In4Sn(101) surface (space group P4/nbm), 9.2 Å thin film; LDA (remark: doubtful: it includes the strain energy of another functional's geometry); surface energy γ: 0.49 J m⁻²
Pd5Au(100) surface (space group Cmmm), 7.8 Å thin film; r2SCAN; average nearest-neighbor distance: 2.755 Å; separation of the film's two opposite outermost atomic planes: 6.049 Å; shortest nearest-neighbor distance: 2.739 Å
HfZr2CrN4 (space group I-4m2), neutral Hf monovacancy (V_Hf), 32-atom supercell; HSE03 (remark: doubtful); net μ_spin per cell: 13.39 μ_B
Ir2In3(0001) surface (space group P-3m1), 5.5 Å thin film; r2SCAN; average nearest-neighbor distance: 2.756 Å; separation of the film's two opposite outermost atomic planes: 3.824 Å; shortest nearest-neighbor distance: 2.743 Å
Mg2Ir3Zn3 (space group Amm2); HSE06; N(E) within ~0.2 eV of EF: 0.298 states/eV per atom
ordered CaIn0.5Ga0.5N (space group P4mm); r2SCAN; N(E) within ~0.4 eV of EF: 0.097 states/eV per atom
YbMgSn (space group P31m), neutral Yb monovacancy (V_Yb), supercell size: 27 atoms, reference: pure elements; PBEsol; E_form: 2.22 eV
Nb2CP MAX phase(11-20) surface, 8.2 Å thin film; r2SCAN; work function Φ: 4.10 eV